{"formula": "wurtzite GaN", "sg": "P63mc", "case": "As on N's site next to Zn on Ga's site, charge +1", "xc": "r²SCAN", "remark": "the ground state's spin is unsure", "q_Bader(N) averaged over 2 atoms 4.3 Å from the defect center [e]": -1.57}
{"formula": "(0001) surface of β-Si3N4 with NH2 and NH coverages of 6.0 and 6.0 nm⁻²", "case": "N atom (in C2H10N3Si; bonded to H, N and Si) of the adsorbed product of the step N-SiH(NMe2)2* + N2H4 → N-SiH(NMe2)(NHNH2)* + HNMe2 (earlier: SiH(NMe2)3 binds at N-H and loses NMe2 as HNMe2), surface coverage 0.67 nm⁻²", "xc": "r2SCAN on r2SCAN+rVV10 geometries", "remark": "the product may have lower forms", "net Bader charge of the nitrogen atom in the ground state [e]": -1.20, "final-state partial charge on N from Bader analysis, including the charge of the core hole [e]": -1.06, "ΔN_Bader of the adsorbate (core-hole state minus ground state, overestimates charge transfer)": 0.12}